First-principles data

[HSE06 hybrid DFT] NiVF6 (R-3) (remark: not the ground state): highest spin magnetic moment among all atomic sites = 1.803 Bohr magnetons
[rev-vdW-DF2] tetragonal CdCoS₂ (P4̄m2, tetragonal) (remark: not the ground state; doubtful: it relaxed to a cell whose proportions differ from the given one's by over 8%): highest spin magnetic moment among all atomic sites = 2.293 Bohr magnetons
[WC] tetragonal ClGdTe (P4/nmm, tetragonal): highest spin magnetic moment among all atomic sites = 6.929 Bohr magnetons
[HSE06 hybrid DFT] cubic AlCoMn₂ (F4̄3m, cubic) (remark: doubtful: the run may have ended in a false, metastable or unconverged electronic or spin state): highest spin magnetic moment among all atomic sites = 3.819 Bohr magnetons
[optB86b-vdW+U] rhombohedral CaNi₄O₈ (R3̄m, rhombohedral), (0001) in-plane biaxial strain of +1%: highest spin magnetic moment among all atomic sites = 1.783 Bohr magnetons
[DFT-LDA] CdI2-type vanadium(II) iodide, [11̄00] axis strained uniaxially by -1.5%: highest spin magnetic moment among all atomic sites = 2.666 Bohr magnetons, total energy per atom referenced to zero strain = 1.259 meV atom⁻¹, σ_uniaxial (tensile > 0) = -0.894 GPa
[DFT (PBEsol)] NiPtO3 (R-3): highest spin magnetic moment among all atomic sites = 1.385 Bohr magnetons
[r2SCAN meta-GGA] tetragonal HfNV₂ (P4/nmm, tetragonal), lattice parameters set to HfTa₂N values (remark: doubtful: two programs disagree under PBEsol): highest spin magnetic moment among all atomic sites = 1.905 Bohr magnetons
[ωB97X] InFeB2O6 (R-3) (remark: not the ground state): highest spin magnetic moment among all atomic sites = 4.295 Bohr magnetons
[DFT-LDA] monoclinic GaO₈V₃ (Cm, monoclinic), [010] axis strained uniaxially by -1.2%: highest spin magnetic moment among all atomic sites = 0.976 Bohr magnetons
[DFT (PBEsol)] tetragonal CoCuRh₄Ti₆ (I4/mmm, tetragonal) (remark: doubtful: two programs disagree under PBEsol): highest spin magnetic moment among all atomic sites = 0.889 Bohr magnetons
[HSE06 hybrid DFT] tetragonal FeGa₂Te₄ (P4̄2m, tetragonal), [001] axis strained uniaxially by -3.6% (remark: not the ground state): highest spin magnetic moment among all atomic sites = 3.600 Bohr magnetons, total energy per atom referenced to zero strain = 4.661 meV atom⁻¹, σ_uniaxial (tensile > 0) = -1.295 GPa